compound  space group  method  result
SrCuN  C2/c  r²SCAN shifted to the HSE06 gap  refractive index at 589 nm at 43° to the c axis 3.01; refractive index at 589 nm in a direction 29° from the a axis 3.34; n (E ∥ b, λ = 589 nm) 3.29
Nb₃SeICl₆  P3m1, No. 156  r²SCAN+rVV10 shifted to the HSE06 gap  ordinary refractive index at 589 nm 2.31; RI at 589 nm (along c) 2.65
Hg(AsF₆)Br  P1, No. 1  r²SCAN+rVV10 shifted to the HSE06 gap  refractive index at 589 nm in a direction 29° from the b axis 1.60; refractive index at 589 nm at 24° to the c axis 1.68; index of refraction for a-polarized light (589 nm) 2.15
KAmSiSe₄  P2₁, No. 4  r²SCAN+rVV10 shifted to the HSE06 gap  n (E ∥ b, λ = 589 nm) 2.21; refractive index at 589 nm in a direction 30° from the a axis 2.28; refractive index at 589 nm at 47° to the c axis 2.31
copper aluminum chloride (CuAlCl₅)  C2/c, No. 15  r²SCAN+rVV10 shifted to the HSE06 gap  n (E ∥ b, λ = 589 nm) 1.76; refractive index at 589 nm in a direction 19° from the a axis 2.24; refractive index at 589 nm at 10° to the c axis 2.33
rubidium protactinium molybdenum oxide (Rb₂PaMoO₆)  I4/mmm, No. 139  r²SCAN shifted to the HSE06 gap  ordinary refractive index at 589 nm 2.48; RI at 589 nm (along c) 2.30
Ca₃Be₂TiSi₂As₆O₂₀  P3̄c1, No. 165  r²SCAN shifted to the HSE06 gap  ordinary refractive index at 589 nm 1.89; RI at 589 nm (along c) 1.85
sodium niobium fluoride (Na₃NbF₈)  C2/c, No. 15  r²SCAN shifted to the HSE06 gap  n (E ∥ b, λ = 589 nm) 1.49; refractive index at 589 nm in a direction 49° from the a axis 1.52; refractive index at 589 nm at 18° to the c axis 1.53
bismuth scandium tantalum oxide (BiSc₂TaO₈)  Cmmm, No. 65  r²SCAN shifted to the HSE06 gap  index of refraction for a-polarized light (589 nm) 2.44; n (E ∥ b, λ = 589 nm) 2.11; RI at 589 nm (along c) 2.39
Ra₃Y₂Cu₂PtO₁₀  C2/m, No. 12  r²SCAN shifted to the HSE06 gap  refractive index at 589 nm at 48° to the c axis 2.07; n (E ∥ b, λ = 589 nm) 2.08; refractive index at 589 nm in a direction 33° from the a axis 2.22
strontium bismuth iridium oxide (SrBi₂IrO₆)  P2₁/c, No. 14  r²SCAN shifted to the HSE06 gap  refractive index at 589 nm at 10° to the c axis 2.22; n (E ∥ b, λ = 589 nm) 2.26; refractive index at 589 nm in a direction 23° from the a axis 2.88
C9H24CoNP2S  P-1  r²SCAN+rVV10 shifted to the HSE06 gap  refractive index at 589 nm in a direction 28° from the a axis 1.74; refractive index at 589 nm in a direction 25° from the b axis 1.75; refractive index at 589 nm at 52° to the c axis 1.89
Zn₃AsAt₃  Pm, No. 6  r²SCAN+rVV10 shifted to the HSE06 gap  n (E ∥ b, λ = 589 nm) 2.85; refractive index at 589 nm in a direction 23° from the a axis 2.89; refractive index at 589 nm at 23° to the c axis 2.91
BaSr2In2O6  I4mm  r²SCAN shifted to the HSE06 gap  ordinary refractive index at 589 nm 2.02; RI at 589 nm (along c) 1.98
RbSb₂S₄  P1̄, No. 2  r²SCAN+rVV10 shifted to the HSE06 gap  refractive index at 589 nm in a direction 18° from the a axis 2.79; refractive index at 589 nm at 28° to the c axis 3.20; refractive index at 589 nm in a direction 20° from the b axis 3.24
barium strontium fluoride (BaSr₂F₇)  C2/m, No. 12  r²SCAN shifted to the HSE06 gap  refractive index at 589 nm in a direction 44° from the a axis 1.46; n (E ∥ b, λ = 589 nm) 1.47; refractive index at 589 nm at 42° to the c axis 2.34